First-principles data

We ran RPBE//rev-vdW-DF2 on the reaction Ir(C2H4)2(acac)* → Ir(C2H4)(acac)* + C2H4* on Ir(211) precovered with 4.4 Al per nm² (1.82 nm² cell, acac: acetylacetonate) (remark: DFT didn't follow the whole path) and found that its TS energy vs. gas-phase reactant is -0.28 eV.
When the reaction Ru(PhEt)(chd)* → Ru(chd)* + PhEt* on Ru(0001) precovered with 5.0 O per nm² (1.59 nm² cell, PhEt: ethylbenzene, chd: 1,3-cyclohexadiene) is calculated with optB88-vdW//rev-vdW-DF2 (remark: the same calculation in rev-vdW-DF2 missed its lab check on clean surfaces' barriers; any barrier to entering the layer is left out; DFT didn't follow the whole path; the saddle is mainly another motion than the bond's breaking), the TS energy vs. gas-phase reactant is -0.69 eV.
We ran RPBE//rev-vdW-DF2 on the reaction SiF3N(CH3)2* → SiF2N(CH3)2* + F* on Si-terminated Mo3Si(110) (remark: the barrier may be too low, as DFT didn't follow the whole path; DFT didn't follow the whole path) and found that its TS energy vs. gas-phase reactant is 1.14 eV.
When SiBr3CH3* decomposition to SiBr2CH3* + Br* on the Si termination of C49-TiSi2(021) in the a < c < b cell setting is calculated with RPBE//rev-vdW-DF2, the TS energy vs. gas-phase reactant is 1.05 eV.
We ran rev-vdW-DF2 on the reaction Mo(C6H6)2* → Mo(cyclo[CCHCHCHCHCH])(C6H6)* + H* on Mo(110) precovered with 4.6 NH per nm² (1.75 nm² cell) (remark: this method missed its lab check on clean surfaces' barriers; any barrier to entering the layer is left out) and found that its TS energy vs. gas-phase reactant is -0.57 eV.
We ran RPBE//rev-vdW-DF2 on SiCl2F2(a) → SiClF2(a) + Cl(a) on CoSi(100)-Co/Si (remark: DFT didn't follow the whole path) and found that its TS energy vs. gas-phase reactant is 0.79 eV.
We ran RPBE//rev-vdW-DF2 on the elementary step Si3H8* → SiH3SiHSiH3* + H* on the Ni-terminated (100) surface of δ-Ni2Si (axes b < a < c) (remark: the barrier may be too low, as DFT didn't follow the whole path; it probably has a faster way to split) and found that its TS energy vs. gas-phase reactant is -1.93 eV.
When the loss of one O atom from adsorbed CO2 to the Rh(211) surface, leaving CO* and O* is calculated with RPBE//rev-vdW-DF2, the TS energy vs. gas-phase reactant is 0.94 eV.
We ran RPBE//rev-vdW-DF2 on the reaction Ni(tmeda)Cl2* → Ni(CH3N(CH2)CH2CH2N(CH3)CH3)Cl2* + H* on Al/Ni-terminated NiAl(110) precovered with 12.2 Al per nm² (1.64 nm² cell, tmeda: tetramethylethylenediamine) (remark: only an estimate, as no saddle converged; may be bound too weakly, as this method favours another spin) and found that its TS energy vs. gas-phase reactant is 0.65 eV.
When AlFI2(a) → AlI2(a) + F(a) on RhAl(110)-Al/Rh is calculated with optB88-vdW//rev-vdW-DF2 (remark: the same calculation in rev-vdW-DF2 missed its lab check; only an estimate, as no saddle converged), the TS energy vs. gas-phase reactant is -1.81 eV.
We ran rev-vdW-DF2 on *Si3H8 → *SiH3SiH2 + *SiH3 on the Si-terminated (111) facet of CoSi2 (remark: this method missed its lab check) and found that its TS energy vs. gas-phase reactant is 0.24 eV.
We ran RPBE//rev-vdW-DF2 on the splitting of surface-bound Al(C2H5)2(acac) into Al(C2H5)2 and acac adsorbates on the Al3Sc(111) surface terminated by aluminum and scandium (acac: acetylacetonate) (remark: DFT didn't follow the whole path) and found that its TS energy vs. gas-phase reactant is 1.20 eV.